{"compound": "ordered Hg₀.₅Zn₀.₅Te", "space_group": "Pmn2₁, No. 31", "method": "r2SCAN + SOC", "remark": "The undoped crystal's own electrons and holes change the coefficient by 10 μV/K or more up to 10¹⁸ per cm³ at 600 K and up to 10¹⁹ at 900 K, and the second set's often at heavier doping and lower temperature too. Those values, of which some even have their sign reversed, hang on the gap, and on giving electrons and holes the same relaxation time. r2SCAN usually makes a gap too narrow. HSE06 gives these bands a gap of 0.72 eV", "undoped conductivity over relaxation time (a, 300 K) [×10¹⁸ per Ω m s]": 0.0016, "undoped conductivity over relaxation time (a, 600 K) [×10¹⁸ per Ω m s]": 0.11, "undoped conductivity over relaxation time (a, 900 K) [×10¹⁸ per Ω m s]": 0.51, "undoped conductivity over relaxation time (b, 300 K) [×10¹⁸ per Ω m s]": 0.0010, "undoped conductivity over relaxation time (b, 600 K) [×10¹⁸ per Ω m s]": 0.075, "undoped conductivity over relaxation time (b, 900 K) [×10¹⁸ per Ω m s]": 0.39}
{"compound": "K1 O2 Tl1", "space_group": "R3̄m, No. 166", "system": "electron transport", "method": "HSE06 + SOC", "Seebeck coefficient at 600 K (doping 1e+18 per cm³) [μV/K]": -440, "Seebeck coefficient at 600 K (doping 1e+19 per cm³) [μV/K]": -247, "Seebeck coefficient at 600 K (doping 1e+20 per cm³) [μV/K]": -90}
{"compound": "CsLi2(OH)3", "space_group": "P21/m", "system": "electrons", "method": "HSE06 + SOC", "Seebeck coefficient at 600 K (doping 1e+18 per cm³) [μV/K]": -496, "Seebeck coefficient at 600 K (doping 1e+19 per cm³) [μV/K]": -300, "Seebeck coefficient at 600 K (doping 1e+20 per cm³) [μV/K]": -126}
{"compound": "Fe1 I3 Tl1", "space_group": "Pnma, No. 62", "method": "r2SCAN+U+rVV10 and PBEsol+U", "electronic permittivity": 6.62, "ionic permittivity": 9.26, "refractive index": 2.57, "birefringence": 0.050, "reflectance below the gap": 0.194, "electronic polarisability [Å³ per formula unit]": 26.2}